DFT results

Q: What does MACE-MPA-0 (machine-learned potential) give for Al3 Co1 Cu1 Ni1 [Pm] (remark: without LO-TO splitting)?
A: The top optical phonon is 350 cm⁻¹.

Q: What does r²SCAN+rVV10 give for Ge1 Ni1 Pt1 Si1 [Pm] (biaxially strained by +2% in the (100) plane)?
A: The density of states within about 0.2 eV of the Fermi level is 0.274 states/eV per atom.